Computed values

low-density amorphous structure of InGaZnO4 at 4.75 grams per cubic centimetre, In atom (neighbours O at 2.05, 2.12, 2.13 and 2.42 Å; nearest metal Zn at 2.83 Å; 2.08 Å from the defect) with the most spin in its sphere at an O vacancy (charge +1; the missing O was bonded to 1 In, 1 Ga and 1 Zn; nearest metals Zn at 1.9 Å, In at 2.1 Å, Ga at 2.1 Å, Ga at 3.1 Å and Zn at 3.7 Å) by HSE06 on r2SCAN geometries (remark: a learned potential made the glass; this form is never the stable one in HSE06) -> N_s↑ − N_s↓ in the atom's PAW sphere 0.176 electrons, atomic p spin population (PAW sphere) 0.094 electrons, d-orbital spin population in the atom's PAW sphere 0.004 electrons
Ga2O3 with an amorphous structure, H atom (nearest O at 0.978 and 2.61 Å; its O has Ga at 1.89 Å (which has 4 O), Ga at 2.11 Å (5 O)) at interstitial H (charge 0; as a hydroxyl; nearest metals Ga at 2.4 Å, Ga at 2.6 Å, Ga at 2.6 Å, Ga at 3.2 Å and Ga at 3.2 Å) by r2SCAN meta-GGA (remark: a learned potential made the glass; this form is never the stable one in HSE06) -> N_s↑ − N_s↓ in the atom's PAW sphere -0.002 electrons